In experiments on Sn (grey, Fd-3m), the formation enthalpy is -0.0218 eV/atom (298 K).
Q: What does r²SCAN give for Sn [P42/ncm]?
A: The formation energy is 0.04 eV/atom.

Q: What does HSE06 give for Zn$_8$Se$_7$S [P-42m]?
A: The formation energy is -0.88 eV/atom.